We ran ωB97M-V//r²SCAN+rVV10 on MoO2Cl2 adsorbed on Si(100)-(2×1), with one H on each dimer atom (coverage 0.85 per nm², reacted: split into MoOHCl2 (with H from the surface, on Si) and O (on Si), 1 Mo-O bond opened) (remark: not checked against measurements; other products may be lower) and found that its reactive adsorption energy from the gas (negative if exothermic) is -1.83 eV.